Calculated properties

- Si(001)/SiO2/HfO2 stack, added O atom (bonded to 2 Si at 1.58 to 1.63 Å with an angle of 151°; 3.1 Å into the amorphous SiO2 from the SiO2/HfO2 interface nearest the channel's upper face) at interstitial O (charge -2; 3.1 Å into the amorphous SiO2 from the SiO2/HfO2 interface nearest the channel's upper face) in a stack: HSE06 hybrid DFT (remark: one small model of the interface; includes a wider rearrangement of the stack; atoms move off their sites) intrinsic-atomic-orbital (IAO) charge of O (ground state) -0.92 e
- a-HfO2/1L-WSe2 heterostructure, O atom (bonded to 3 Hf at 2.09 to 2.19 Å; 3.1 Å from the defect's centre; 4.6 Å into the amorphous HfO2 from the interface) at an O vacancy (charge +2; 6.4 Å into the amorphous HfO2 from the interface) in a stack: HSE06 on HSE06+D3(BJ) geometries (remark: one small model of the interface; includes a wider rearrangement of the stack; an unsure alignment; atoms move off their sites; the defect has rebonded away from its first site) intrinsic-atomic-orbital (IAO) charge of O (ground state) -0.82 e